Simulation summary

- IrCo2Ga in F-43m, Mn substituting for Co (next to 4 Co and 4 Ir), 25% Mn: vdW-DF-C09 density of states within about 0.4 eV of the Fermi level 0.861 states/eV per atom, spin polarisation near the Fermi level -18.17 %, net spin moment of the cell 7.668 μB, largest spin moment on one atom 2.979 μB
- Nb1 Se2 Te2 W1 in P3m1, vanadium-on-niobium substitution (next to 3 Se and 3 Te), 16.7% V substitution: rev-vdW-DF2 density of states within about 0.4 eV of the Fermi level 0.448 states/eV per atom, spin polarisation near the Fermi level -2.42 %, largest spin moment on one atom 1.100 μB
- Cu3 Ge4 La2 Mn1 in P4̄m2: WC density of states within about 0.4 eV of the Fermi level 0.399 states/eV per atom, spin polarisation near the Fermi level -5.94 %, largest spin moment on one atom 3.798 μB
- In2 La1 Sn1 in P4/mmm, silicon-on-indium substitution (SiIn), 1-in-16 replacement: DFT-HSE06 density of states within about 0.4 eV of the Fermi level 0.429 states/eV per atom
- TiVMo2N4 in P-6m2: r2SCAN-L density of states within about 0.4 eV of the Fermi level 0.409 states/eV per atom
- Mg3AlB8 in P6/mmm, neutral Al vacancy, 48-atom cell: MS2 density of states within about 0.4 eV of the Fermi level 0.190 states/eV per atom
- In3 O2 Sr9 in P3̄m1, barium-on-strontium substitution (BaSr) (12-fold site), 1-in-18 replacement: OFR2 density of states within about 0.4 eV of the Fermi level 0.798 states/eV per atom
- Ca1 In3 in P6₃/mmc, scandium-on-calcium substitution (ScCa), 1-in-6 replacement: DFT-r2SCAN density of states within about 0.4 eV of the Fermi level 0.460 states/eV per atom